1. reaction Cu(acac)2* → Cu(CH3C(O)CHC(CH2)O)(acac)* + H* on Al-terminated θ-CuAl2(001) precovered with 3.8 CH3 per nm², 1.83 nm² cell, acac: acetylacetonate: RPBE//rev-vdW-DF2 (remark: the surface itself rearranges; the search may have missed a lower arrangement of the layer) transition-state level on the energy profile, with the gas-phase reactant as zero 0.01 eV
2. dissociation of adsorbed C₂H₄ into 2 adsorbed CH₂ on Co(0001): RPBE//rev-vdW-DF2 (remark: not checked against measurements) reaction energy at infinite separation of the adsorbed species 0.69 eV
3. isolated Cu adatom on the clean (010) surface of NiSi (space group Pnma, shortest axis b): transition-state theory on rev-vdW-DF2 with r2SCAN+rVV10's prefactor (remark: the same calculation in r2SCAN+rVV10 missed its lab check on barriers; the adatom is metastable, as it's lower once it enters or rearranges the surface; the thin slab distorts; the surface is metastable, as it has a lower form) single-path hopping rate in the second most favourable direction at 25 °C 4e-07 s⁻¹, single-path hopping rate in the second most favourable direction at 100 °C 0.0027 s⁻¹, single-path hopping rate in the second most favourable direction at 250 °C 64 s⁻¹, single-path hopping rate in the second most favourable direction at 400 °C 17000 s⁻¹
4. the reaction Co(cyclo[CCHCHCHCH])* → Co* + cyclo[CCHCHCHCH]* on Al/Co-terminated CoAl(110): harmonic transition-state theory on RPBE//rev-vdW-DF2 (remark: may include the slab's own magnetism; the program warned about an electronic state; the saddle has no imaginary mode on a rigid slab) log10 k_b (s⁻¹ per site, unit coverages) at 300 °C 11.5
5. an isolated pair of neutral Al and Nb atoms, lowest electronic state found, relative to the separate atoms: scalar-relativistic PBE0 (remark: not checked against measurements) V(r = 1.8 Å) 2.674 eV, V(r = 2 Å) 0.208 eV, V(r = 2.2 Å) -1.308 eV, V(r = 2.4 Å) -1.912 eV
6. Ca-Ti co-doped wurtzite Al₀.₆₇Sc₀.₃₃N with 4.17% Ca and 4.17% Ti on the cation sites, stress-free, one quasi-random Al28Sc16Ti2Ca2N48 cell, single domain: r2SCAN+rVV10 (remark: not checked against measurements) stiffness matrix element C11 288 GPa, stiffness matrix element C12 150 GPa, stiffness matrix element C13 133 GPa, stiffness matrix element C33 191 GPa, stiffness matrix element C44 97 GPa
7. gas-phase dissociation Rh(hfac)(C2H4)2⁻ → Rh(hfac)(C2H4)⁻ + C2H4, hfac: hexafluoroacetylacetonato: ωB97M-V//ωB97X-D3(BJ) (remark: not checked against measurements) energy change on dissociation at 0 K 1.38 eV
8. tetragonal NbAl₃ (I4/mmm), randomly distributed Al vacancies, D022 structure, 6.2 per 100 lattice sites, or 8% of the Al sites: r2SCAN on PBEsol geometries density of states at the Fermi level 0.45 states/(eV atom)
9. O_i in the Mo(110)-electrode/amorphous Al₂O₃/Mo(110)-electrode stack with 6.2 nm⁻² of excess O, 1.4 Å from the electrode's outer plane at interface 1, 8.9×10¹³ per cm²: PBEsol (remark: one site in one model; the defect moves or rebonds away from this site; not checked against measurements) defect formation energy at the electrode Fermi level, referenced to O₂ molecules -4.71 eV
10. an isolated pair of neutral N and K atoms, lowest electronic state found: scalar-relativistic r2SCAN energy spacing of the two most stable electronic configurations identified at an interatomic distance of 1.8 Å 0.89 eV, energy spacing of the two most stable electronic configurations identified at an interatomic distance of 2 Å 0.61 eV, energy spacing of the two most stable electronic configurations identified at an interatomic distance of 2.2 Å 0.24 eV
11. product complex (PC) for the ligand exchange AlF₃(g) + SiH₂Cl₂(g) → AlClF₂(g) + SiH₂ClF(g), singlet: ωB97X-D3(BJ) Al–F distance (bond broken in the reaction) 1.92 Å, MBO of the Al–F bond that breaks in the reaction 0.43, Si–Cl distance (bond broken in the reaction) 4.39 Å, MBO of the Si–Cl bond that breaks in the reaction 0.00, Al–Cl separation for the bond created by the reaction 2.08 Å, Mayer bond order of the new Al–Cl bond made by the reaction 1.21
12. the gas-phase dissociative electron attachment e⁻ + SiH3(iPr-amd) → SiH2(iPr-amd) + H⁻, iPr-amd: N,N'-diisopropylacetamidinato: ωB97M-V//ωB97X-D3(BJ) (remark: not checked against measurements) 0 K thermochemical limit for the reaction 2.95 eV
13. amorphous In-Ga-Zn oxide (In:Ga:Zn = 1:3:6), O atom (neighbours Ga at 1.89 Å (which has 4 O), Ga at 1.90 Å (3 O), Zn at 2.22 Å (4 O), Zn at 2.32 Å (5 O); 2.78 Å from the defect) at an O vacancy (charge +1; the missing O was bonded to 2 Ga and 1 Zn; nearest metals Ga at 1.8 Å, Zn at 2.2 Å, Ga at 2.3 Å, Zn at 3.1 Å and Ga at 3.1 Å): HSE06 on r2SCAN geometries (remark: not checked against measurements; a learned potential made the glass; it may ionize in a larger cell; this form is never the stable one in HSE06) ¹⁷O isotropic hfcc -87.0 MHz, smallest-magnitude principal component of the oxygen-17 hyperfine interaction -73.0 MHz, ¹⁷O hyperfine principal value (intermediate in magnitude) -74.0 MHz, largest-magnitude principal value of the ¹⁷O hyperfine tensor -113 MHz
14. dissociation of adsorbed CH₂N into adsorbed CH₂ and N on Ru(101̄1): optB88-vdW//rev-vdW-DF2 (remark: not checked against measurements) reaction energy at infinite separation of the adsorbed species -0.39 eV
15. SiMe3(OEt) adsorbed on Mo(110), with half a layer of O in threefold hollows (2×1), coverage 0.89 per nm², intact: vdW-DF2 (remark: not checked against measurements; at best metastable, as a reacted form is lower in r2SCAN+rVV10) adsorption energy, defined as E(adsorbate/surface) − E(surface) − E(free adsorbate) -0.65 eV
16. gas-phase reaction Nb(N(CH3)2)5 → NbH(N(CH3)2)4 + CH3NCH2: PBE0-D3(BJ) magnitude of the imaginary frequency at the transition state 109 cm⁻¹, length of the breaking C-H bond in the transition state 2.041 Å, length of the breaking Nb-N bond in the transition state 2.648 Å, TS Nb···H distance (bond formation) 1.809 Å
17. pristine tungsten (110) substrate, C atom (in C8H22MoN4; bonded to 2 H and N, and to W of the surface) of reacted Mo(NMe2)4 (split into C8H22MoN4 (on W) and 2 × H (on W)), coverage 0.88 per nm²: RPBE ΔSCF on r2SCAN+rVV10 geometries (remark: not checked against measurements; other products may be lower) core-level C 1s binding-energy shift (relative to C bonded to 3 H and N in gaseous Mo(NMe2)4, after adding the adsorbate-free surface's work function) -2.02 eV
18. wurtzite AlN with Sc on 16.7% of the cation sites, (0001) film at -1% biaxial strain, one quasi-random Al40Sc8N48 cell, single domain: LDA (remark: not checked against measurements) stiffness matrix element C11 358 GPa, stiffness matrix element C12 162 GPa, stiffness matrix element C13 134 GPa, stiffness matrix element C33 298 GPa, stiffness matrix element C44 99 GPa
19. borophosphosilicate glass with a 3:2:14 molar ratio of boron to phosphorus to silicon (model composition Si₂₈B₆P₄O₇₅), one Cl2 molecule, at one cell's bottleneck, in a ring of 8 Si, 1 P and 9 O atoms, centred 2.29 Å from the nearest atom of the undisturbed glass, closest contact Cl to O 2.68 Å: transition-state theory on r2SCAN+rVV10 (remark: not checked against measurements; the glass is a bond-switching model; bonds of the glass change; may hold only below about 10^5 Pa; a lower path may be missing; uncertain by an order of magnitude or more; a real film may be far more permeable) log10 permeability coefficient (mol m⁻¹ s⁻¹ Pa⁻¹) for that cell at 25 °C, dilute gas -50.4
20. one adsorbed Mo atom on an Au(100) substrate: r2SCAN+rVV10 (remark: this method missed its lab check on metal adatoms; the adatom is metastable, as it's lower once it enters or rearranges the surface; functionals disagree on its spin) adatom binding energy relative to the free atom (negative = bound) -3.081 eV
21. a free-standing (001) film of 6 cation layers cut from monoclinic (P21/c) Hf0.5Zr0.5O2, Hf and Zr in alternate planes, with 2 × (O replaced by NH) on each face per 27 Å² cell: r2SCAN+rVV10 (remark: not checked against measurements) surface energy per unit area (mean of both faces, relative to the crystal and free NH3 and H2O at 0 K) 3.17 J/m^2, E_form referenced to monoclinic P21/c bulk and free molecular NH₃ and H₂O at 0 K 876.5 meV per cation, energy of the parent bulk crystal relative to the bulk monoclinic (P21/c) phase 0.4 meV per cation, E(products) − E(reactants) per O replaced by NH when the bare slab reacts with NH₃ and liberates H₂O 1.031 eV
22. 4H-SiC, point defect Ti_Si, 4H polytype, charge 0, on the Si site with 4 C at 1.88 to 1.89 Å, atom: C with 3 Si at 1.86 to 1.87 Å and 1 Ti at 2.00 Å, 2.0 Å from the defect: PBEsol ΔSCF on r2SCAN geometries (remark: such values missed their lab check) C 1s core-level shift relative to the same site in the perfect crystal -0.45 eV, C 1s BE shift referenced to the mean over C sites in the pristine host -0.48 eV
23. [SnF₃(OH)₃]²⁻ dissolved in water, octahedral, singlet: ωB97M-V/SMD//B3LYP-D4 with no outer waters intrinsic atomic orbital (IAO) charge of the Sn atom 2.01 e, mean IAO charge of the coordinated fluorine atoms -0.72 e, mean IAO charge of the hydroxo ligands -0.62 e, maximum hydrogen IAO charge 0.380 e
24. the reaction CH3CH* + O* → CH3C* + OH* on Ni(111): optB88-vdW//rev-vdW-DF2 (remark: not checked against measurements) reaction energy at infinite separation of the adsorbed species -0.43 eV